Calculated properties

Crystal & Space group & Method & Surface energy [J/m²] \\
\hline
B$_3$O$_6$Sb(111) slab & No. 5 & r2SCAN+rVV10 & 0.79 \\